DFT results

formula & system & method & remark & d_min(Al–Te) for Al with CN = 4 [Å] & d_max(Al–Te) for 4-coordinated Al [Å] & d_min(Ga–Te) for Ga with CN = 6 [Å] & d_max(Ga–Te) for 6-coordinated Ga [Å] \\
\hline
an α-In2Se3-type monolayer of AlGaTe3 (Te-Al-Te-Ga-Te from the bottom) & relaxed from a polar start, fourfold metal below and sixfold above & r2SCAN+rVV10 & not checked against measurements; the polar form is unstable; another form is lower than the polar one & 2.54 & 2.67 & 2.73 & 2.94 \\